Simulation summary

When Ge1 Na1 S4 Y1 [#4] is calculated with DFT-r2SCAN, the calculated density is 3.06 g cm⁻³, the energy above the lowest-energy combination of other phases is 24 meV/atom and the energy of cohesion is 4.35 eV atom⁻¹. We ran DFT-r2SCAN on Hf1 K1 Lu1 Se4 [#10] and found that its calculated density is 5.52 g cm⁻³, its energy above the lowest-energy combination of other phases is -8 meV/atom and its energy of cohesion is 4.90 eV atom⁻¹. When Au1 P1 Si1 [#160] is calculated with r2SCAN+rVV10, the calculated density is 7.07 g cm⁻³, the energy above the lowest-energy combination of other phases is -92 meV/atom and the energy of cohesion is 4.27 eV atom⁻¹. When TaTe3 [P21/m] is calculated with optB86b-vdW, the calculated density is 8.46 g cm⁻³, the energy above the lowest-energy combination of other phases is 60 meV/atom and the density of states at the Fermi level is 0.32 per eV per atom. When B1 Cl3 H4 Li4 [#9] is calculated with DFT-r2SCAN, the calculated density is 1.45 g cm⁻³ and the energy of cohesion is 3.36 eV atom⁻¹. When La1 Rh1 Si3 [#107] is calculated with DFT-r2SCAN, the calculated density is 6.01 g cm⁻³, the energy above the lowest-energy combination of other phases is -57 meV/atom, the energy of cohesion is 5.53 eV atom⁻¹ and the density of states at the Fermi level is 0.35 per eV per atom. When Li1 Ni1 Sn1 Y1 [#216] is calculated with r2SCAN+rVV10, the calculated density is 6.61 g cm⁻³, the energy above the lowest-energy combination of other phases is -6 meV/atom and the energy of cohesion is 4.21 eV atom⁻¹. We ran DFT-r2SCAN on MgBeAs2 [C2/m] and found that its calculated density is 4.20 g cm⁻³, its energy above the lowest-energy combination of other phases is 167 meV/atom, its energy of cohesion is 3.12 eV atom⁻¹ and its density of states at the Fermi level is 0.07 per eV per atom. We ran r2SCAN+rVV10 on NaAcSb2Se [P21/m] and found that its calculated density is 6.74 g cm⁻³, its energy above the lowest-energy combination of other phases is 17 meV/atom, its energy of cohesion is 3.88 eV atom⁻¹ and its density of states at the Fermi level is 0.11 per eV per atom. When Mn3 O6 Sb4 Sm6 [#71] is calculated with DFT-r2SCAN, the calculated density is 6.86 g cm⁻³, the energy above the lowest-energy combination of other phases is 25 meV/atom and the density of states at the Fermi level is 0.13 per eV per atom. We ran DFT-r2SCAN on Co1 Sc2 Tc1 [#225] and found that its calculated density is 6.26 g cm⁻³, its energy above the lowest-energy combination of other phases is 136 meV/atom, its energy of cohesion is 4.90 eV atom⁻¹ and its density of states at the Fermi level is 0.60 per eV per atom. When Os1 Ru1 Si2 [#4] is calculated with DFT-r2SCAN, the calculated density is 10.90 g cm⁻³, the energy above the lowest-energy combination of other phases is -7 meV/atom and the energy of cohesion is 6.46 eV atom⁻¹.